{"compound": "Al1 Ga4 Zn2", "space_group": "R-3m", "method": "DFT (r2SCAN)", "permittivity at 633 nm (ε1)": -56, "permittivity at 633 nm (ε2)": 18}
{"compound": "C8H16Au2N8Pt", "space_group": "P-1", "method": "r²SCAN+rVV10", "energy above hull [meV/atom]": 173, "cohesive energy [eV/atom]": 4.38, "density [g/cm³]": 3.73, "formation energy with spin-orbit coupling [eV/atom]": -0.057}
{"compound": "Ni7 P2 Si1 Sn2", "space_group": "I4/mmm", "method": "DFT (r2SCAN)", "width of hyperbolic range [eV]": 0.08, "mean interband ε2 from 800 to 2500 nm": 50}
{"compound": "C15H21BrO", "space_group": "P21", "method": "r²SCAN+rVV10 shifted to the HSE06 gap", "onset of direct absorption at 1 per μm [eV]": 5.57, "calculated onset above band gap [eV]": 0.08, "onset of direct absorption at 10 per μm [eV]": 6.03, "direct absorption at 589 nm [per μm]": 0.00, "efficiency of an ideal solar cell 0.5 μm thick by direct absorption [%]": 0.0}
{"compound": "As2 Co1 Rh1", "space_group": "P21/m", "method": "DFT (r2SCAN)", "volume [Å³/atom]": 14.5}
{"compound": "Cu1 Si2 Ti1", "space_group": "P4/nmm", "method": "DFT (r2SCAN)", "mean Bader basin volume (Ti) [Å³]": 9.9, "mean Bader basin volume (Cu) [Å³]": 12.1, "mean Bader basin volume (Si) [Å³]": 16.2}
{"compound": "Cu1 F6 Ni1 Sr1", "space_group": "C2", "method": "r²SCAN+U", "electrons per atom (filled shells, Cu 3d)": 9.1, "band centre from the valence band top (filled shells, Cu 3d) [eV]": -2.99, "electrons per atom (filled shells, Ni 3d)": 8.1, "band centre from the valence band top (filled shells, Ni 3d) [eV]": -1.75, "electrons per atom (filled shells, F 2p)": 5.7, "band centre from the valence band top (filled shells, F 2p) [eV]": -3.11}
{"compound": "Ag1 Au6 Zn5", "space_group": "Cmmm", "method": "DFT (r2SCAN)", "interband ε2 (0.5 eV)": 96, "interband ε2 (0.75 eV)": 37, "interband ε2 (1 eV)": 16, "interband ε2 (1.25 eV)": 7.5, "interband ε2 (1.5 eV)": 5.1, "interband ε2 (2 eV)": 5.9}